Calculated properties

formula & system & theory & remark & electric quadrupole coupling constant C_Q of the O-17 nucleus [MHz] \\
\hline
amorphous InGaZnO$_{4}$ with a low mass density of 5.24 g cm⁻³ & O atom (bonded to 2 In, 1 Ga and 1 Zn at 1.87 to 2.27 Å), quenched sample no. 4, free of defects & r2SCAN with semicore states & such values missed their lab check; a learned potential made the glass & -3.08 \\